{"formula": "antipolar orthorhombic (Pbca) ZrO2 with Ge on 6.25% of the cation sites", "case": "clamped to the polar phase's (001) plane at +3% biaxial strain, in its own lowest orientation, one quasi-random Zr30Ge2O64 cell", "xc": "r²SCAN", "remark": "not checked against measurements", "total energy minus that of the monoclinic film [meV per formula unit]": 140.1}
{"formula": "antipolar orthorhombic (Pbca) Hf₀.₅Zr₀.₅O₂ doped with 6.25 cat.% Si", "case": "clamped to the polar phase's (001) plane at +3% biaxial strain, in its own lowest orientation, one quasi-random Hf15Zr15Si2O64 cell", "xc": "r²SCAN+rVV10", "remark": "not checked against measurements", "total energy minus that of the monoclinic film [meV per formula unit]": 116.5}
{"formula": "Si-alloyed polar Pca2₁ ZrO₂ with Si on 6.25% of cation sites", "case": "clamped to the polar phase's (001) plane at +2% biaxial strain, in its own lowest orientation, one quasi-random Zr30Si2O64 cell", "xc": "r²SCAN+rVV10", "remark": "not checked against measurements; the best-oriented polar phase is strongly distorted", "total energy minus that of the monoclinic film [meV per formula unit]": 47.3}
{"formula": "Gd-doped antipolar orthorhombic Pbca ZrO₂ with 6.25% Gd on the cation sites and 1.56% charge-compensating O vacancies on the O sites", "case": "clamped to the polar phase's (111) plane at +3% biaxial strain, in its own lowest orientation, one quasi-random Zr30Gd2O63 cell", "xc": "r²SCAN+rVV10", "remark": "not checked against measurements", "total energy minus that of the monoclinic film [meV per formula unit]": 24.2}
{"formula": "Al-doped antipolar orthorhombic Pbca HfO₂ with 6.25% Al on the cation sites and 1.56% charge-compensating O vacancies on the O sites", "case": "clamped to the polar phase's (111) plane at +3% biaxial strain, in its own lowest orientation, one quasi-random Hf30Al2O63 cell", "xc": "PBEsol", "remark": "not checked against measurements", "total energy minus that of the monoclinic film [meV per formula unit]": 54.9}
{"formula": "antipolar orthorhombic (Pbca) Hf0.5Zr0.5O2 with Ga on 6.25% of the cation sites and compensating vacancies on 1.56% of the O sites", "case": "clamped to the polar phase's (111) plane at +3% biaxial strain, in its own lowest orientation, one quasi-random Hf15Zr15Ga2O63 cell", "xc": "PBEsol", "remark": "not checked against measurements", "total energy minus that of the monoclinic film [meV per formula unit]": 48.7}
{"formula": "polar orthorhombic (Pca21) HfO2 with Si on 6.25% of the cation sites", "case": "clamped to the polar phase's (001) plane at +2% biaxial strain, in its own lowest orientation, one quasi-random Hf30Si2O64 cell", "xc": "PBEsol", "remark": "not checked against measurements", "total energy minus that of the monoclinic film [meV per formula unit]": 66.1}